Simulation summary

crystal & system & theory & remark & stable charge across the gap of orthorhombic Hf0.5Zr0.5O2 [e] \\
\hline
O vacancy plus F close to the interface between orthorhombic-phase Hf0.5Zr0.5O2(100) and amorphous SiO2 & depth into orthorhombic Hf0.5Zr0.5O2 from interface 2: 0.3 Å & DFT-r2SCAN & one site in one model; shallow levels aren't counted; the defect moves or rebonds away from this site; includes a wider rearrangement of the stack & 1 \\